According to LDA against the same mixture, TaSiSb (space group P4/nmm) (compare: mixture) has a LDA energy relative to the mixture of competing phases of 24 meV/atom.
According to LDA against the same mixture, Mo2MnB4 (space group Immm) (compare: mixture) has a LDA energy relative to the mixture of competing phases of 135 meV/atom.
At the LDA against the same mixture level, Al7Cu16Nd6 (space group Fm-3m) (compare: mixture) shows a LDA energy relative to the mixture of competing phases of 33 meV/atom.
According to LDA against the same mixture, OsRe4TiN2 (space group P-3m1) (compare: mixture) has a LDA energy relative to the mixture of competing phases of 63 meV/atom.
According to LDA against the same mixture, Y8N7 (space group Fm-3m) (compare: mixture) has a LDA energy relative to the mixture of competing phases of 2 meV/atom.
At the LDA against the same mixture level, Pd3Lu4 (space group I4/mmm) (compare: mixture) shows a LDA energy relative to the mixture of competing phases of 49 meV/atom.
According to LDA against the same mixture, Hf2Al2Ba4O11 (space group P63/mmc) (compare: mixture) has a LDA energy relative to the mixture of competing phases of 12 meV/atom.
According to LDA against the same mixture, Ra5Sc4O11 (space group Cc) (compare: mixture) has a LDA energy relative to the mixture of competing phases of 46 meV/atom.